formula	case	theory	remark	highest defect-mode frequency in the harmonic, fixed-host approximation [cm⁻¹]	Bader charge q$_{Bader}$ of that F [e]
amorphous InGaZnO$_{4}$ containing an F_i defect	charge -1, as a fluoride ion, with F bonded to In at 2.12 Å, Zn at 2.23 Å, In at 2.28 Å	r2SCAN	a learned potential made the glass	420	-0.80